{"formula": "Ru(0001) + 1.3 I/nm² (adsorbed on the bare surface)", "case": "surface unit cell of 0.76 nm²", "xc": "r2SCAN+rVV10", "remark": "from a provisional projection", "pre-modification mean ICOHP of the Ru-Ru back bonds that survive, at surface Ru that becomes bonded to 1 added I [eV]": -1.57, "back-bond strength as mean ICOHP after modification, intact Ru–Ru bonds of surface Ru bonded to 1 added I [eV]": -1.49}